Calculated properties

r²SCAN+U gives Rb3CaMn2F9 (space group P-3m1, trigonal) a magnetic moment of 0.00 Bohr magnetons per atom.
r²SCAN+U+rVV10 predicts that alpha-vanadyl sulfate has a magnetic moment of 0.14 Bohr magnetons per atom.
r2SCAN meta-GGA gives NiPd5Ga2 (space group Pbam, orthorhombic) a magnetic moment of 0.17 Bohr magnetons per atom.
r²SCAN+U gives Cu3Fe(PO4)4 (space group Pm, monoclinic) a magnetic moment of 0.00 Bohr magnetons per atom.